First-principles data

formula; space group; case; functional; remark; result
YGaBr₆; No. 225; -; r2SCAN meta-GGA; doubtful; directionally averaged hole effective mass (harmonic mean) 1.212 m_0
Zn₅HgSiO₈; No. 71; -; r2SCAN+D3(BJ); doubtful; directionally averaged hole effective mass (harmonic mean) 0.736 m_0
CdZnTe₂; No. 33; -3.6% [001] uniaxial strain, lateral dimensions fixed; r2SCAN meta-GGA; -; "directionally averaged hole effective mass (harmonic mean) 0.242 m_0; energy difference ΔE with respect to the unstrained lattice 11.89 meV per atom; tension-positive uniaxial stress -3.235 GPa"
K₃RbMgP₂; No. 160; -; r2SCAN meta-GGA; -; directionally averaged hole effective mass (harmonic mean) 2.586 m_0
V2Se3SH2; R3m; -; DFT-LDA; -; directionally averaged hole effective mass (harmonic mean) 1.699 m_0
LuScCu2O2Se2; P4mm; -4.5% uniaxial strain along [110], other dimensions held; DFT (PBEsol); -; "directionally averaged hole effective mass (harmonic mean) 0.473 m_0; median optical transition energy E_med 4.905 eV; energy difference ΔE with respect to the unstrained lattice 20.42 meV per atom; tension-positive uniaxial stress -10.15 GPa"
C₃H₁₂InN; No. 160; -; DFT (PBEsol); doubtful; directionally averaged hole effective mass (harmonic mean) 2.435 m_0
InN; No. 160; -; mBJ; -; directionally averaged hole effective mass (harmonic mean) 0.229 m_0
NaLaZr₂O₆; No. 146; -; HSE06 hybrid DFT; doubtful; directionally averaged hole effective mass (harmonic mean) 3.751 m_0
AgCuBi₂O₂S₂; No. 115; -; WC; -; directionally averaged hole effective mass (harmonic mean) 0.526 m_0
C₂₀H₁₇ClN₂O₄; No. 1; under 4.5 GPa; HSE06+D3(BJ); doubtful; directionally averaged hole effective mass (harmonic mean) 2.180 m_0
thiourea phase V (CH₄N₂S); -; +2.4% [001] uniaxial strain, lateral dimensions fixed; r2SCAN+D3(BJ); doubtful; directionally averaged hole effective mass (harmonic mean) 1.351 m_0
BaSe2Mo2O11; Cmc21; +2.25% biaxial strain in the (010) plane, other dimensions held; DFT (PBEsol); doubtful; directionally averaged hole effective mass (harmonic mean) 4.210 m_0
Ba2Sc2O5; C2/m; -; r2SCAN meta-GGA; doubtful; directionally averaged hole effective mass (harmonic mean) 2.280 m_0
InAlSe₃; No. 36; -; r2SCAN+D3(BJ); -; directionally averaged hole effective mass (harmonic mean) 0.693 m_0
Sr₂UPbO₆; No. 225; -; HSE06 hybrid DFT; doubtful; directionally averaged hole effective mass (harmonic mean) 2.238 m_0